We ran r²SCAN+D3(BJ) on Pb2CdI6 in P-31m (-0.75% biaxial strain in the (0001) plane) (remark: without LO-TO splitting) and found that its top zone-centre optical mode is 122 cm^-1.